{"formula": "alpha-Al2O3", "sg": "R-3c", "case": "Ta(i) defect, lowest-energy configuration for each charge state", "xc": "DD-r2SCAN", "remark": "not checked against measurements", "relaxation volume in charge state +1 with the Fermi level at the valence band maximum [Å³]": 21.9, "Ω_rel for q = +1 with EF at the conduction-band minimum [Å³]": 30.0}
{"formula": "hydroxylated α-cristobalite SiO2(101) (single silanols, 4.9 OH/nm²)", "case": "band of the Hf-O stretch of O bonded to B and Hf (one mode per cell) at the reacting site after the step B-O-H* + HfCl4 → B-O-HfCl3* + HCl (earlier: BCl3 binds at O-H and loses Cl as HCl, then H2O replaces the grafted group's Cl with OH, releasing HCl (twice)), cell area 1.6 nm²", "xc": "r2SCAN+rVV10", "remark": "the product may have lower forms; less sure, as it couples to atoms that were held", "participation of the named motion in the band [%]": 51}